* Ga4GeSb2Te (I-42m, No. 121), substitutional Mg on the Ga site, under the most favorable growth conditions for the defect: r2SCAN+rVV10 with HSE06 band edges formation energy E_f of the defect with charge 0 for a Fermi level at the top of the valence band 1.55 eV, formation energy E_f of the defect with charge -1 for a Fermi level at the top of the valence band 1.57 eV
* Ga6Ca5O14 (Cmc21, No. 36), substitutional F on the O site, 8b site (0.16, 0.15, 0.91), under growth conditions most favorable to the defect: r2SCAN with HSE06 band edges formation energy E_f of the defect with charge +1 for a Fermi level at the top of the valence band -2.73 eV, formation energy E_f of the defect with charge 0 for a Fermi level at the top of the valence band 1.41 eV, formation energy E_f of the defect with charge -1 for a Fermi level at the top of the valence band 6.07 eV
* In2AgPSe2 (I-4m2, No. 119), Se vacancy, under the most favorable growth conditions for the defect: r2SCAN+rVV10 with HSE06 band edges formation energy E_f of the defect with charge +2 for a Fermi level at the top of the valence band 1.70 eV, formation energy E_f of the defect with charge +1 for a Fermi level at the top of the valence band 1.94 eV, formation energy E_f of the defect with charge 0 for a Fermi level at the top of the valence band 1.59 eV, formation energy E_f of the defect with charge -1 for a Fermi level at the top of the valence band 2.43 eV, formation energy E_f of the defect with charge -2 for a Fermi level at the top of the valence band 3.65 eV
* P4ON6 (Pnnm), N vacancy, site 8h at 0.18 0.88 0.3, in equilibrium with the phases into which the crystal would decompose: r2SCAN with HSE06 band edges (remark: further charges may be stable) formation energy E_f of the defect with charge +1 for a Fermi level at the top of the valence band 0.02 eV, formation energy E_f of the defect with charge 0 for a Fermi level at the top of the valence band 2.06 eV, formation energy E_f of the defect with charge -1 for a Fermi level at the top of the valence band 4.99 eV, formation energy E_f of the defect with charge -2 for a Fermi level at the top of the valence band 10.19 eV, formation energy E_f of the defect with charge -3 for a Fermi level at the top of the valence band 15.54 eV
* Y2OS2 (P21/c, No. 14), Y vacancy, site 4e, (x, y, z) = (0.08, 0.14, 0.32), μ limit with the lowest defect E_form: r2SCAN with HSE06 band edges (remark: further charges may be stable) formation energy E_f of the defect with charge +3 for a Fermi level at the top of the valence band 2.36 eV, formation energy E_f of the defect with charge +1 for a Fermi level at the top of the valence band 3.30 eV, formation energy E_f of the defect with charge -1 for a Fermi level at the top of the valence band 5.46 eV, formation energy E_f of the defect with charge -2 for a Fermi level at the top of the valence band 6.07 eV, formation energy E_f of the defect with charge -3 for a Fermi level at the top of the valence band 7.16 eV
* Zn2GaPN4 (I-4), Zn on Ga's site, in equilibrium with the phases into which the crystal would decompose: r2SCAN with HSE06 band edges (remark: further charges may be stable) formation energy E_f of the defect with charge -1 for a Fermi level at the top of the valence band 2.86 eV
* Mg2Si2AsP3 (C2, No. 5), substitutional O on the As site, under the most favorable growth conditions for the defect: r2SCAN with HSE06 band edges formation energy E_f of the defect with charge +1 for a Fermi level at the top of the valence band 1.45 eV, formation energy E_f of the defect with charge 0 for a Fermi level at the top of the valence band 2.43 eV, formation energy E_f of the defect with charge -1 for a Fermi level at the top of the valence band 3.87 eV
* Ba2Ge (Pnma, No. 62), H in an interstitial position, under the most favorable growth conditions for the defect: r2SCAN with HSE06 band edges (remark: further charges may be stable) formation energy E_f of the defect with charge +1 for a Fermi level at the top of the valence band 0.37 eV, formation energy E_f of the defect with charge -1 for a Fermi level at the top of the valence band 0.77 eV
* epsilon-GaSe, H in an interstitial position, under the most favorable growth conditions for the defect: r2SCAN+rVV10 with HSE06 band edges formation energy E_f of the defect with charge +1 for a Fermi level at the top of the valence band 1.19 eV, formation energy E_f of the defect with charge 0 for a Fermi level at the top of the valence band 2.26 eV, formation energy E_f of the defect with charge -1 for a Fermi level at the top of the valence band 2.68 eV
* AgLa3SiSe7 (P63, No. 173), substitutional F on the Se site, 2b site (1/3, 2/3, 0.24), under the growth conditions most favorable for the defect: r2SCAN with HSE06 band edges formation energy E_f of the defect with charge +1 for a Fermi level at the top of the valence band 0.02 eV, formation energy E_f of the defect with charge -1 for a Fermi level at the top of the valence band 3.72 eV
* SnMg2SiAs4 (I-4, No. 82), Mg vacancy, growth environment most conducive to this defect, lattice site 2c (0, 0.5, 0.25): r2SCAN+rVV10 with HSE06 band edges (remark: further charges may be stable) formation energy E_f of the defect with charge +2 for a Fermi level at the top of the valence band 1.47 eV, formation energy E_f of the defect with charge +1 for a Fermi level at the top of the valence band 2.09 eV, formation energy E_f of the defect with charge 0 for a Fermi level at the top of the valence band 2.65 eV, formation energy E_f of the defect with charge -1 for a Fermi level at the top of the valence band 2.91 eV, formation energy E_f of the defect with charge -2 for a Fermi level at the top of the valence band 3.53 eV
* GaCdSbS (R3m, No. 160), S vacancy, under the most favorable growth conditions for the defect: r2SCAN+rVV10 with HSE06 band edges formation energy E_f of the defect with charge +2 for a Fermi level at the top of the valence band 1.81 eV, formation energy E_f of the defect with charge +1 for a Fermi level at the top of the valence band 1.90 eV, formation energy E_f of the defect with charge 0 for a Fermi level at the top of the valence band 1.33 eV, formation energy E_f of the defect with charge -1 for a Fermi level at the top of the valence band 2.20 eV, formation energy E_f of the defect with charge -2 for a Fermi level at the top of the valence band 3.09 eV